compound, symmetry, theory, result
Li3FeAl2O6, C2/m, r2SCAN+U, electron effective mass along [010] 5.6 m_0; electron effective mass along a 5.7 m_0
NaIn2VF6, R-3m, r2SCAN+U, in-plane (ab) electron effective mass 13 m_0; electron effective mass along [001] 29 m_0